Simulation summary

Task: estimate the r2SCAN, quasi-harmonic to first order result for Ba3Hf2O7 (space group I4/mmm).
Answer: α_c (300 K, r²SCAN) 10.6 10⁻⁶/K

Task: estimate the r²SCAN result for LaAuO3 (space group Pbcm).
Answer: high-frequency dielectric constant 5.26, frequency of the lowest-lying optic mode at the zone centre 55 cm-1, maximum phonon frequency ω_max at Γ (with NAC) 682 cm-1 and average frequency of the IR-active modes 159 cm-1